Q: What does r2SCAN meta-GGA give for an O atom (bonded to 3 In and 1 Zn; to 3 In and 2 Zn without the defect; 2.33 Å from the defect) at an O vacancy (charge +2; the missing O was bonded to 3 In and 1 Ga; nearest metals In at 2.2 Å, In at 2.3 Å, In at 2.5 Å, Ga at 2.6 Å and Ga at 3.1 Å) in amorphous In-Ga-Zn oxide (In:Ga:Zn = 2:1:3) (remark: such values missed their lab check; a learned potential made the glass; the sign means little, as η is near 1)?
A: The ¹⁷O quadrupolar coupling constant C_Q is -2.24 MHz and the quadrupolar asymmetry is 0.95.

Q: What does LAK on r²SCAN geometries give for an O atom (of a hydroxyl; neighbours Zn at 1.91 Å (which has 3 O), Zn at 1.96 Å (4 O); H at 1.000 Å; 1.0 Å from the defect) at interstitial H (charge -1; as a hydroxyl; nearest metals Zn at 2.4 Å, Zn at 2.4 Å, Zn at 2.5 Å, In at 2.5 Å and In at 3.1 Å) in amorphous indium zinc oxide with an atomic In:Zn ratio of 5:1 (remark: such values missed their lab check; a learned potential made the glass; metals trap two of the electrons, and in HSE06 such forms are almost never as stable as charge +1; includes a lasting rearrangement of the glass)?
A: The ¹⁷O quadrupolar coupling constant C_Q is 5.02 MHz and the quadrupolar asymmetry is 0.84.

Q: What does HSE06 on r²SCAN geometries give for an O atom (bonded to 2 In and 2 Ga at 1.94 to 2.29 Å) in non-crystalline In–Ga–Zn oxide with [In]:[Ga]:[Zn] = 3:2:1 (non-defective cell, melt-quench realization 7) (remark: such values missed their lab check; a learned potential made the glass)?
A: The ¹⁷O quadrupolar coupling constant C_Q is -3.03 MHz.

Q: What does r2SCAN meta-GGA give for an O atom (bonded to 3 Ga; 3.74 Å from the defect) at an O vacancy (charge 0; the missing O was bonded to 2 Ga and 1 Zn; nearest metals Ga at 1.6 Å, Zn at 1.8 Å, Ga at 2.3 Å, Ga at 2.5 Å and Zn at 3.4 Å) in amorphous Ga-Zn oxide (Ga:Zn = 2:1) (remark: such values missed their lab check; a learned potential made the glass)?
A: The ¹⁷O quadrupolar coupling constant C_Q is 5.85 MHz and the quadrupolar asymmetry is 0.30.

Q: What does HSE06 on r²SCAN geometries give for an O atom (bonded to 2 Ga and 1 Zn at 1.83 to 1.94 Å) in non-crystalline In–Ga–Zn oxide with [In]:[Ga]:[Zn] = 1:4:1 (non-defective cell, melt-quench realization 6) (remark: such values missed their lab check; a learned potential made the glass)?
A: The ¹⁷O quadrupolar coupling constant C_Q is 5.05 MHz.

Q: What does LAK on r²SCAN geometries give for an O atom (bonded to 3 Ga; to 1 In and 2 Ga without the defect; 2.58 Å from the defect) at an O vacancy (charge +2; the missing O was bonded to 1 In and 2 Ga; nearest metals Ga at 2.1 Å, Ga at 2.4 Å, Ga at 2.8 Å, In at 3.2 Å and Ga at 3.4 Å) in amorphous In-Ga oxide (In:Ga = 1:2) (remark: such values missed their lab check; a learned potential made the glass; includes a lasting rearrangement of the glass)?
A: The ¹⁷O quadrupolar coupling constant C_Q is 5.97 MHz.

Q: What does LAK on r²SCAN geometries give for an O atom (bonded to 3 Ga; 3.78 Å from the defect) at an O vacancy holding two H (charge +2; as one H on metal and a hydroxyl; the missing O was bonded to 3 In and 1 Ga; nearest metals In at 2.0 Å, In at 2.2 Å, Ga at 2.4 Å, In at 2.8 Å and In at 3.8 Å) in amorphous indium gallium oxide with an atomic In:Ga ratio of 1:1 (remark: such values missed their lab check; a learned potential made the glass)?
A: The ¹⁷O quadrupolar coupling constant C_Q is 4.93 MHz.

Task: estimate the r2SCAN meta-GGA result for an O atom (bonded to 2 In, 1 Ga and 1 Zn; 3.81 Å from the defect) at interstitial H (charge -1; as a hydroxyl; nearest metals In at 2.7 Å, Zn at 2.7 Å, Zn at 2.7 Å, Ga at 2.9 Å and Zn at 3.0 Å) in non-crystalline In–Ga–Zn oxide with [In]:[Ga]:[Zn] = 2:1:2 (remark: such values missed their lab check; a learned potential made the glass; metals trap two of the electrons, and in HSE06 such forms are almost never as stable as charge +1; includes a lasting rearrangement of the glass).
Answer: ¹⁷O quadrupolar coupling constant C_Q -2.20 MHz and quadrupolar asymmetry 0.38

Q: What does r2SCAN meta-GGA give for an O atom (bonded to 1 In, 1 Ga and 1 Zn; to 1 In, 2 Ga and 1 Zn without the defect; 2.70 Å from the defect) at interstitial H (charge -1; as H on metal; nearest metals Zn at 1.6 Å, In at 1.9 Å, Zn at 2.5 Å, Ga at 3.5 Å and Ga at 3.5 Å) in amorphous form of InGaZnO4 (remark: such values missed their lab check; a learned potential made the glass; usually not the lowest form at this charge; the sign means little, as η is near 1)?
A: The ¹⁷O quadrupolar coupling constant C_Q is 4.20 MHz and the quadrupolar asymmetry is 0.92.

Q: What does LAK on r²SCAN geometries give for an O atom (bonded to 3 Ga; 1.63 Å from the defect) at an O vacancy holding two H (charge +2; as one H on metal and a hydroxyl; the missing O was bonded to 3 Ga; nearest metals Ga at 1.6 Å, Ga at 2.6 Å, Ga at 3.0 Å, Ga at 3.3 Å and Ga at 3.3 Å) in amorphous gallium zinc oxide with an atomic Ga:Zn ratio of 5:1 (remark: such values missed their lab check; a learned potential made the glass)?
A: The ¹⁷O quadrupolar coupling constant C_Q is 3.11 MHz.

Task: estimate the HSE06 on r²SCAN geometries result for an O atom (bonded to 3 Ga; 3.44 Å from the defect) at an O vacancy (charge 0; the missing O was bonded to 3 Ga; nearest metals Ga at 1.6 Å, Ga at 1.8 Å, Ga at 2.1 Å, Ga at 3.1 Å and Ga at 3.3 Å) in amorphous form of Ga2O3 (remark: such values missed their lab check; a learned potential made the glass).
Answer: ¹⁷O quadrupolar coupling constant C_Q 6.44 MHz

Q: What does r2SCAN meta-GGA give for an O atom (bonded to 4 Zn at 1.93 to 2.03 Å) in amorphous indium zinc oxide with an atomic In:Zn ratio of 1:5 (non-defective cell, melt-quench realization 6) (remark: such values missed their lab check; a learned potential made the glass)?
A: The ¹⁷O quadrupolar coupling constant C_Q is 3.19 MHz and the quadrupolar asymmetry is 0.54.

Task: estimate the r2SCAN meta-GGA result for an O atom (bonded to 2 In and 2 Zn; 3.14 Å from the defect) at an O vacancy holding two H (charge 0; as two H on metals; the missing O was bonded to 3 In; nearest metals In at 1.9 Å, In at 2.3 Å, In at 2.4 Å, Zn at 3.2 Å and Zn at 3.3 Å) in amorphous indium zinc oxide with an atomic In:Zn ratio of 1:1 (remark: such values missed their lab check; a learned potential made the glass; includes a lasting rearrangement of the glass).
Answer: ¹⁷O quadrupolar coupling constant C_Q 1.54 MHz and quadrupolar asymmetry 0.74

Task: estimate the LAK on r²SCAN geometries result for an O atom (bonded to 1 In and 2 Ga; 2.71 Å from the defect) at an O vacancy (charge +2; the missing O was bonded to 1 In and 2 Ga; nearest metals Ga at 2.0 Å, In at 2.4 Å, Ga at 3.0 Å, Ga at 3.1 Å and Ga at 3.2 Å) in amorphous In-Ga-Zn oxide (In:Ga:Zn = 1:2:1) (remark: such values missed their lab check; a learned potential made the glass).
Answer: ¹⁷O quadrupolar coupling constant C_Q 4.75 MHz

Task: estimate the HSE06 on r²SCAN geometries result for an O atom (bonded to 1 In and 1 Ga; 2.71 Å from the defect) at interstitial H (charge +1; as a hydroxyl; nearest metals In at 2.5 Å, In at 2.7 Å, In at 2.9 Å, In at 3.0 Å and In at 3.1 Å) in amorphous indium gallium oxide with an atomic In:Ga ratio of 3:1 (remark: such values missed their lab check; a learned potential made the glass).
Answer: ¹⁷O quadrupolar coupling constant C_Q -6.31 MHz

Q: What does r2SCAN meta-GGA give for an O atom (bonded to 4 Zn; to 3 Zn without the defect; 3.28 Å from the defect) at interstitial H (charge +1; as a hydroxyl; nearest metals Ga at 2.5 Å, Zn at 2.5 Å, Zn at 2.8 Å, Ga at 3.0 Å and Zn at 3.3 Å) in amorphous gallium zinc oxide with an atomic Ga:Zn ratio of 1:2 (remark: such values missed their lab check; a learned potential made the glass; includes a lasting rearrangement of the glass)?
A: The ¹⁷O quadrupolar coupling constant C_Q is 2.34 MHz and the quadrupolar asymmetry is 0.37.

Q: What does r2SCAN meta-GGA give for an O atom (bonded to 3 In and 1 Zn at 2.04 to 2.17 Å) (the higher in coupling of 2 such) in amorphous indium zinc oxide with an atomic In:Zn ratio of 2:1 (non-defective cell, melt-quench realization 5) (remark: such values missed their lab check; a learned potential made the glass)?
A: The ¹⁷O quadrupolar coupling constant C_Q is 3.51 MHz and the quadrupolar asymmetry is 0.25.

Q: What does r2SCAN meta-GGA give for an O atom (bonded to 3 In and 1 Zn at 2.03 to 2.23 Å) in non-crystalline In–Ga–Zn oxide with [In]:[Ga]:[Zn] = 10:1:1 (non-defective cell, melt-quench realization 5) (remark: such values missed their lab check; a learned potential made the glass; the sign means little, as η is near 1)?
A: The ¹⁷O quadrupolar coupling constant C_Q is 2.62 MHz and the quadrupolar asymmetry is 0.96.

Task: estimate the r2SCAN meta-GGA result for an O atom (bonded to 1 In and 2 Ga at 1.83 to 2.19 Å) in amorphous indium gallium oxide with an atomic In:Ga ratio of 2:1 (non-defective cell, melt-quench realization 3) (remark: such values missed their lab check; a learned potential made the glass).
Answer: ¹⁷O quadrupolar coupling constant C_Q 6.21 MHz and quadrupolar asymmetry 0.37

Task: estimate the r2SCAN meta-GGA result for an O atom (bonded to 3 In and 1 Zn; 3.33 Å from the defect) at an O vacancy (charge +2; the missing O was bonded to 2 In and 2 Zn; nearest metals In at 2.1 Å, Zn at 2.4 Å, In at 2.6 Å, Zn at 2.8 Å and Zn at 2.8 Å) in non-crystalline In–Ga–Zn oxide with [In]:[Ga]:[Zn] = 5:1:3 (remark: such values missed their lab check; a learned potential made the glass; includes a lasting rearrangement of the glass).
Answer: ¹⁷O quadrupolar coupling constant C_Q -1.88 MHz and quadrupolar asymmetry 0.57

Q: What does HSE06 on r²SCAN geometries give for an O atom (bonded to 3 Ga; to 1 In and 2 Ga without the defect; 2.64 Å from the defect) at an O vacancy holding two H (charge 0; as two H on metals; the missing O was bonded to 2 In and 1 Ga; nearest metals Ga at 1.8 Å, In at 2.1 Å, In at 2.5 Å, Ga at 3.0 Å and Zn at 3.0 Å) in non-crystalline In–Ga–Zn oxide with [In]:[Ga]:[Zn] = 2:3:1 (remark: such values missed their lab check; a learned potential made the glass; the sign means little, as η is near 1)?
A: The ¹⁷O quadrupolar coupling constant C_Q is 4.71 MHz.

Task: estimate the LAK on r²SCAN geometries result for an O atom (bonded to 1 Ga and 3 Zn; 3.36 Å from the defect) at an O vacancy with one H 4.0 Å away (charge -1; as H on metal; the missing O was bonded to 2 Ga and 2 Zn; the metals nearest to the vacant site are Ga at 1.3 Å, Zn at 1.8 Å, Zn at 2.0 Å, Zn at 3.1 Å and Ga at 3.6 Å) in amorphous In-Ga-Zn oxide (In:Ga:Zn = 1:3:6) (remark: such values missed their lab check; a learned potential made the glass; metals trap two of the electrons, and in HSE06 such forms are almost never as stable as charge +1; includes a lasting rearrangement of the glass).
Answer: ¹⁷O quadrupolar coupling constant C_Q 2.49 MHz

Q: What does HSE06 on r²SCAN geometries give for an O atom (bonded to 2 In and 2 Zn; 3.66 Å from the defect) at an O vacancy with one H 2.9 Å away (charge -1; as H on metal; the missing O was bonded to 1 In and 3 Zn; the metals nearest to the vacant site are Zn at 1.5 Å, Zn at 1.6 Å, Zn at 1.9 Å, In at 2.7 Å and In at 2.9 Å) in amorphous indium zinc oxide with an atomic In:Zn ratio of 1:2 (remark: such values missed their lab check; a learned potential made the glass; metals trap two of the electrons, and in HSE06 such forms are almost never as stable as charge +1)?
A: The ¹⁷O quadrupolar coupling constant C_Q is 2.70 MHz.

Task: estimate the HSE06 on r²SCAN geometries result for an O atom (bonded to 3 Ga at 1.81 to 2.11 Å) in amorphous In-Ga oxide (In:Ga = 1:5) (defect-free, quenched sample 6) (remark: such values missed their lab check; a learned potential made the glass).
Answer: ¹⁷O quadrupolar coupling constant C_Q 4.56 MHz